First-principles data

MgIn2SnO6 (R3) was studied in DFT (PBEsol) (remark: without LO-TO splitting), where its highest Γ-point phonon frequency equals 611 cm-1.
Within DFT (r2SCAN), Sc2ZrTiCu8 (I4/mmm) (lattice parameters set to Sc2ZrTiAg8 values) (remark: without LO-TO splitting) is found to have a highest Γ-point phonon frequency of 183 cm-1.
Within EAM (force field), Ti4Mg3 (P6/mmm) (remark: without LO-TO splitting) is found to have a highest Γ-point phonon frequency of 580 cm-1.
Ti2Cr (Cmcm) was studied in DFT (PBEsol) (remark: without LO-TO splitting), where its highest Γ-point phonon frequency equals 272 cm-1.